## Sc8P3Te4S in R-3m
r2SCAN meta-GGA results
calculated band gap with spin-orbit coupling: 0.00 eV

## SnSc in Cmcm
r2SCAN meta-GGA results
calculated band gap with spin-orbit coupling: 0.00 eV

## Hg2AgRb3F9 in P-3m1
r2SCAN meta-GGA results
calculated band gap with spin-orbit coupling: 0.00 eV

## Sn2Al3NiLa3 in P-62m
r2SCAN meta-GGA results
calculated band gap with spin-orbit coupling: 0.00 eV

## PdCeCsTe3 in Cmcm
r2SCAN+rVV10 results
calculated band gap with spin-orbit coupling: 0.00 eV

## Ni2Ra3H12 in P-3m1
r2SCAN meta-GGA results
calculated band gap with spin-orbit coupling: 0.00 eV

## CoBaSb2 in Cmcm
r2SCAN+rVV10 results
calculated band gap with spin-orbit coupling: 0.00 eV

## La4BiTeSe2 in P2/m
r2SCAN+rVV10 results
calculated band gap with spin-orbit coupling: 0.00 eV